Calculated properties

1. α-cristobalite SiO2(101) slab bearing 4.9 single silanols (≡Si-OH) per square nanometer of surface, band of the O-H stretch of OH bonded to Hf and Si (one mode per cell) at the reacting site before the step Hf-O-H* + InMe3 → Hf-O-InMe2* + CH4 (earlier: HfCl4 binds at O-H and loses Cl as HCl, then H2O replaces the grafted group's Cl with OH, releasing HCl (three times)), lateral cell size 1.6 nm²: PBEsol mean bond distance of the stretching bonds 0.982 angstrom
2. clean Si0.25Ge0.75(001)(2×1), band of the Si-H stretch of SiH bonded to two Ge and Si (one mode per cell) at the reacting site after the step AsH3(g) → AsH2* + H* (at the two atoms of one dimer (bare Si and bare Si)), lateral cell size 2.5 nm²: PBEsol (remark: the product may have lower forms) mean bond distance of the stretching bonds 1.507 angstrom
3. bare Ge(100), with buckled dimers (p(2×2)), band of the antisymmetric C-H stretch of CH3 bonded to C (7 modes per cell) at the reacting site after the step Hf(NEtMe)4 → Hf(NEtMe)3* + NEtMe*, 1.3 nm² cell: r2SCAN+rVV10 (remark: the product may have lower forms) mean bond distance of the stretching bonds 1.093 angstrom, Cartesian IFC between the bonded atoms in the bond direction 29.7 eV/Å²
4. Si(100)-(2×1):H,OH (one of each per dimer, OH at the same end of every dimer in a row), band of the symmetric Si-O stretch of O bonded to two Si (mixed with the symmetric Si-C stretch of CH3 bonded to Si; one mode per cell) at the reacting site after the step O-H* + SiMe3(NMe2) → O-SiMe3* + HNMe2, lateral cell size 1.2 nm²: rev-vdW-DF2 (remark: the product may have lower forms) mean bond distance of the stretching bonds 1.669 angstrom